Computed values

low-cristobalite SiO2(101) (single-silanol coverage: 4.9 nm⁻²), band of the O-C stretch of CH2 bonded to C and O (mixed with the bend of OH bonded to Si; the higher in wavenumber of 2 such; one mode per cell) at the reacting site after the step O-HfCl3* + glycol → O-HfCl2(OCH2CH2OH)* + HCl (earlier: HfCl4 binds at O-H and loses Cl as HCl), 1.6 nm² cell | rev-vdW-DF2 (remark: the product may have lower forms) | average bond length for the stretching mode: 1.422 Å